DFT results

crystal; symmetry; system; theory; remark; result
HfO2; -; recoiling O atom, monoclinic baddeleyite structure, axes a < b < c, β = 99°, bonded to 4 Hf, 192-atom cell at 0 K, kicked about 3° off [100], 61° from pointing at a bonded neighbour, on a line that passes 1.1 Å from the O atom 2.8 Å ahead, one trajectory after a recoil of 42.8 eV; RPBE on r2SCAN geometries; not checked against measurements; trajectory's peak potential energy above that of the defect-free crystal 29.03 eV
amorphous indium gallium zinc oxide with an atomic ratio of In:Ga:Zn = 1:1:2; -; "Zn atom (bonded to 5 O; 3.17 Å from the defect) at an O vacancy (charge +2; the missing O was bonded to 2 Ga and 1 Zn; nearest metals Zn at 2.6 Å, Ga at 2.9 Å, Ga at 3.0 Å, Zn at 3.1 Å and Zn at 3.2 Å)"; LAK on r2SCAN geometries; "such values missed their lab check; a learned potential made the glass; includes a lasting rearrangement of the glass"; QCC C_Q for Zn-67 -28.1 MHz
θ-aluminum(III) oxide; C2/m; S_i diffusion, path: the lowest for long-range travel along one line, charge -2; PBEsol; not checked against measurements; "lowest principal component of the activation elastic dipole tensor, transition state minus the orientation average of the ground state (positive if the crystal expands) -14.1 eV; middle principal value of the elastic dipole difference between the transition state and the orientational average of the ground state, positive for expansion -0.6 eV; largest principal value of the saddle-point elastic dipole tensor relative to the orientationally averaged ground-state dipole tensor (positive for lattice expansion) 16.4 eV"
the reaction SiH2N(CH3)2* → SiHN(CH3)2* + H* on Co/Si-terminated CoSi2(110); -; -; optB88-vdW//rev-vdW-DF2; the same calculation in rev-vdW-DF2 missed its lab check; intrinsic activation energy of the surface step, from the adsorbed reactant 0.15 eV
NiAl (CsCl prototype), Σ5 (210)[001] symmetric tilt GB, Ti on Ni site; -; one solute atom per 0.73 nm²; r2SCAN; not checked against measurements; minimum segregation energy over all sites, relative to a substitutional site in bulk NiAl (negative if bound) -1.09 eV
β-Si3N4(0001) covered with NH2 (6.0 nm⁻²) and NH (6.0 nm⁻²); -; band of the N-H stretch of weakly hydrogen-bonded NH2 bonded to Si (one mode per cell) at the reacting site before the step N-HfCl2(NH2)* + NH3 → N-HfCl(NH2)2* + HCl (earlier: HfCl4 binds at N-H and loses Cl as HCl, then NH3 replaces the grafted group's Cl with NH2, releasing HCl), 1.5 nm² cell; rev-vdW-DF2; not checked against measurements; IR intensity per cell from the dynamic dipole normal to the surface 16 km/mol
ruthenium monoaluminide (RuAl); Pm-3m; randomly distributed Zn_Ru substitutional defects, 2.8 per 100 lattice sites, or 6% of the Ru sites; PBEsol; -; electronic density of states at the Fermi energy, N(E_F) 0.72 states/(eV atom)
H2 adsorbate on Ir(111) precovered with acetylacetonate (acac) at an areal density of 3.1 nm⁻²; -; 1.61 nm² cell, acac: acetylacetonate; rev-vdW-DF2; "the layer has a lower arrangement that the search missed; the search may have missed a lower arrangement of the layer; a rough estimate, and no saddle"; adlayer penetration energy, referenced to the gas-phase molecule 0.18 eV